First-principles data

Crystal; Case; Method; Remark; Spin-up areal resistance [fΩ m²]; Specific resistance, ↓ spin channel only [fΩ m²]
fcc Rh Σ3(112)[1-10] symmetric tilt GB with Mn solute; substituted for Rh, areal solute concentration 2.83 atoms/nm²; LDA + Landauer transport; "the same calculation in r2SCAN missed its lab check on pure metals' clean boundaries; the solute hardly binds there; the solute's site lies off the boundary plane; what a magnetic solute adds depends strongly on the functional; may not be converged"; 0.815; 1.02